DFT results

| Formula | Symmetry | Case | experiment | Method | Remark | Result |
|---|---|---|---|---|---|---|
| Zr4GeSn3 | P-43m | - | - | PET-OMat-S (machine-learned potential) | - | formation energy 0.5 eV/atom |
| ZrAuGa | F-43m | - | - | DD-PBE0 | - | computed smallest direct gap 0.816 eV |
| ZrO2 | P42/nmc | at 20 GPa | ZrO2 (tetragonal, P42/nmc) at ambient pressure: band gap = 5.8 eV | HSE06 | - | computed band gap 5.7 eV |
| orthorhombic Ga4PAsSb2 | Amm2, orthorhombic | - | - | LDA | - | shear modulus (Hill average) 38.49 GPa; Young's modulus (Hill average) 96.50 GPa; Poisson's ratio (Hill average) 0.254; Vickers hardness (empirical estimate) 5.811 GPa; longitudinal speed of sound in a polycrystal 4.656 km/s; transverse speed of sound in a polycrystal 2.674 km/s |
| K2Na2SeTe | P4mm | - | - | PET-OMat-S (machine-learned potential) | - | elastic constant C44 10.16 GPa; Poisson's ratio (Hill average) 0.258; longitudinal speed of sound in a polycrystal 3.369 km/s; transverse speed of sound in a polycrystal 1.924 km/s; elastic Debye temperature 198.8 K |
| ZnPd2In | Fm-3m | - | - | HSE06 | - | lowest optical phonon at the zone centre (negative if imaginary) 111.4 cm⁻¹ |
| HfNi4Au | F-43m | - | - | MACE-MPA-0 (machine-learned potential) | - | bulk modulus 200 GPa |
| vacancy-ordered double perovskite SnRb2Cl6 | - | -2% uniaxial deformation along [001] | - | r2SCAN | - | static dielectric constant 6 |
| monoclinic Rb4HCl2Br | P2/m, monoclinic | -0.5% uniaxial deformation along [100] | - | r2SCAN | without LO-TO splitting | highest zone-center phonon 446 cm-1 |
| Sr3BeN2O | P4/mmm | - | - | PET-OMAD-S (machine-learned potential) | - | lowest optical phonon at the zone centre (negative if imaginary) 79.53 cm⁻¹; mean lattice thermal conductivity at 300 K 4.346 W/(m K); lattice thermal conductivity across the c axis at 300 K 5.023 W/(m K); lattice thermal conductivity along the c axis at 300 K 2.992 W/(m K); mean lattice thermal conductivity at 300 K with a single isotope of each element 4.355 W/(m K) |
| monoclinic Sn5PbS6 | C2/m, monoclinic | - | - | r2SCAN | without LO-TO splitting | highest zone-center phonon 230 cm-1 |
| zinc-blende ZnS | F-43m, cubic | biaxial ε_∥ = -1%, (110) plane | unstrained ZnS (zinc blende, F-43m): band gap = 3.7 eV | HSE06 | - | computed band gap 3.4 eV |
| rhombohedral Zr3ON | R32, rhombohedral | - | - | r2SCAN | - | density of states within about 0.2 eV of the Fermi level 0.406 states/eV per atom |
| tetragonal Cd2CaGeSi | I4mm, tetragonal | - | - | PBEsol | - | formation energy -0.2 eV/atom |
| HfNbPtSe6 | P3m1 | - | - | r2SCAN+rVV10 | - | formation energy -1.0 eV/atom |
| orthorhombic SnCuAg2 | Amm2, orthorhombic | - | - | PBEsol | - | lowest optical phonon at the zone centre (negative if imaginary) -34.36 cm⁻¹ |